{"formula": "BaSrTiSnO6", "sg": "I-4", "xc": "SevenNet-l3i5 (machine-learned potential)", "Voigt–Reuss–Hill shear modulus [GPa]": 80.45, "polycrystalline Young's modulus (Hill) [GPa]": 205.0, "elastic modulus C11 [GPa]": 264.7, "elastic modulus C12 [GPa]": 76.70, "elastic modulus C13 [GPa]": 104.2, "elastic modulus C33 [GPa]": 260.6}
{"formula": "cubic perovskite YAlO3", "sg": "Pm-3m", "xc": "MACE-MPA-0 (machine-learned potential)", "Voigt–Reuss–Hill shear modulus [GPa]": 128.1, "polycrystalline Young's modulus (Hill) [GPa]": 314.0, "elastic modulus C11 [GPa]": 346.2, "elastic modulus C12 [GPa]": 113.6, "elastic modulus C44 [GPa]": 136.5}
{"formula": "Ga2AlSbAs2", "sg": "P3m1", "xc": "PET-OMat-S (machine-learned potential)", "Voigt–Reuss–Hill shear modulus [GPa]": 33.25, "polycrystalline Young's modulus (Hill) [GPa]": 82.99, "elastic modulus C11 [GPa]": 103.9, "elastic modulus C12 [GPa]": 32.73, "elastic modulus C13 [GPa]": 26.55, "elastic modulus C33 [GPa]": 114.5}
{"formula": "ordered In0.4Ga0.6Sb", "sg": "C2", "xc": "DFT-PBE", "Voigt–Reuss–Hill shear modulus [GPa]": 24.29, "polycrystalline Young's modulus (Hill) [GPa]": 60.90, "Poisson's ratio (Voigt–Reuss–Hill average)": 0.254, "empirically estimated Vickers hardness [GPa]": 3.668, "speed of sound (longitudinal, polycrystalline) [km s⁻¹]": 3.705, "transverse elastic wave velocity in the polycrystal [km s⁻¹]": 2.129}
{"formula": "wurtzite BeTe", "xc": "DFT-r2SCAN", "Voigt–Reuss–Hill shear modulus [GPa]": 42.24, "polycrystalline Young's modulus (Hill) [GPa]": 102.5, "elastic modulus C11 [GPa]": 120.7, "elastic modulus C12 [GPa]": 34.26, "elastic modulus C13 [GPa]": 21.33}
{"formula": "NaCl-type BaS", "xc": "WC", "Voigt–Reuss–Hill shear modulus [GPa]": 26.51, "polycrystalline Young's modulus (Hill) [GPa]": 66.82, "elastic modulus C11 [GPa]": 106.1, "elastic modulus C12 [GPa]": 16.73, "elastic modulus C44 [GPa]": 18.43}
{"formula": "TaHf2C2Si", "sg": "P3m1", "xc": "PET-OMat-S (machine-learned potential)", "Voigt–Reuss–Hill shear modulus [GPa]": 122.0, "polycrystalline Young's modulus (Hill) [GPa]": 304.2, "elastic modulus C11 [GPa]": 338.6, "elastic modulus C12 [GPa]": 109.8, "elastic modulus C13 [GPa]": 139.7, "elastic modulus C33 [GPa]": 348.9}
{"formula": "ordered Ta0.2Nb0.8N", "sg": "C2/m", "xc": "PET-OMat-S (machine-learned potential)", "Voigt–Reuss–Hill shear modulus [GPa]": 105.5, "polycrystalline Young's modulus (Hill) [GPa]": 280.9, "Poisson's ratio (Voigt–Reuss–Hill average)": 0.331, "speed of sound (longitudinal, polycrystalline) [km s⁻¹]": 6.688, "transverse elastic wave velocity in the polycrystal [km s⁻¹]": 3.361, "elastic Debye temperature θD [K]": 503.6}
{"formula": "ScGa3O6", "sg": "P-3m1", "xc": "MACE-MPA-0 (machine-learned potential)", "Voigt–Reuss–Hill shear modulus [GPa]": 75.53, "polycrystalline Young's modulus (Hill) [GPa]": 197.9, "elastic modulus C11 [GPa]": 275.2, "elastic modulus C12 [GPa]": 160.4, "elastic modulus C13 [GPa]": 110.2, "elastic modulus C33 [GPa]": 258.7}
{"formula": "Cs4TiGeCl12", "sg": "R-3m", "xc": "PET-OMat-S (machine-learned potential)", "Voigt–Reuss–Hill shear modulus [GPa]": 4.34, "polycrystalline Young's modulus (Hill) [GPa]": 11.17, "elastic modulus C11 [GPa]": 15.11, "elastic modulus C12 [GPa]": 6.00, "elastic modulus C13 [GPa]": 5.34, "elastic modulus C33 [GPa]": 15.47}
{"formula": "CdZn3S3Te", "sg": "P3m1", "xc": "Stillinger-Weber (force field)", "Voigt–Reuss–Hill shear modulus [GPa]": 38.30, "polycrystalline Young's modulus (Hill) [GPa]": 101.0, "elastic modulus C11 [GPa]": 165.5, "elastic modulus C12 [GPa]": 76.26, "elastic modulus C13 [GPa]": 57.59, "elastic modulus C33 [GPa]": 131.8}
{"formula": "ordered Sc0.5In0.5N", "sg": "Imma", "xc": "DFT-PBE", "Voigt–Reuss–Hill shear modulus [GPa]": 105.9, "polycrystalline Young's modulus (Hill) [GPa]": 265.2, "Γ-point frequency of the computational cell's topmost phonon branch [cm^-1]": 569.1, "relative energy E_rel (reference: R-3m ordering) [meV per atom]": 16.76, "Poisson's ratio (Voigt–Reuss–Hill average)": 0.252, "speed of sound (longitudinal, polycrystalline) [km s⁻¹]": 7.094}